Calculated properties

Compound; System; Method; Remark; Energy relative to the rutile phase [meV per formula unit]
TiO2 (anatase, 16 f.u.) with Dy on 1 of the Ti sites and F on 1 of the O sites; energetically preferred among sampled configurations, mechanically free; HSE06 on r2SCAN+rVV10 geometries; "the same calculation in r2SCAN+rVV10 missed its lab check; the rutile cell can't hold a distortion that may lower it; the frozen 4f shell biases this method; these methods wrongly put other TiO2 phases below rutile"; -100.0
(Sc, Li) co-doped anatase TiO2 (1 Sc_Ti + 1 Li_i in 16 f.u.); energetically preferred among sampled configurations, mechanically free; DFT (LDA); "the same calculation in r2SCAN+rVV10 missed its lab check; the rutile cell can't hold a distortion that may lower it; these methods wrongly put other TiO2 phases below rutile"; -51.4
anatase polymorph of TiO2 with 1 Y and 1 Sb incorporated substitutionally at Ti sites for every 16 formula units; energetically preferred among sampled configurations, mechanically free; HSE06 on r2SCAN+rVV10 geometries; "the same calculation in r2SCAN+rVV10 missed its lab check; the rutile cell can't hold a distortion that may lower it; these methods wrongly put other TiO2 phases below rutile"; -67.0
16-formula-unit cell of α-PbO2-phase TiO2 containing 1 Dy and 1 Ta in place of Ti atoms; energetically preferred among sampled configurations, mechanically free; r2SCAN+rVV10; "this method missed its lab check; the rutile cell can't hold a distortion that may lower it; these methods wrongly put other TiO2 phases below rutile; the α-PbO2-type cell's phonons weren't tested"; -53.7
anatase polymorph of TiO2 with 2 La and 1 W incorporated substitutionally at Ti sites for every 16 formula units; energetically preferred among sampled configurations, mechanically free; DFT (LDA); "the same calculation in r2SCAN+rVV10 missed its lab check; the rutile cell is partly reconstructed; the rutile cell can't hold a distortion that may lower it; these methods wrongly put other TiO2 phases below rutile"; -34.7
16-formula-unit cell of α-PbO2-phase TiO2 containing 3 P and 1 Li in place of Ti atoms; energetically preferred among sampled configurations, mechanically free; DFT-PBEsol; "the same calculation in r2SCAN+rVV10 missed its lab check; the rutile cell can't hold a distortion that may lower it; the α-PbO2-type cell is partly reconstructed; these methods wrongly put other TiO2 phases below rutile; the α-PbO2-type cell's phonons weren't tested"; -14.6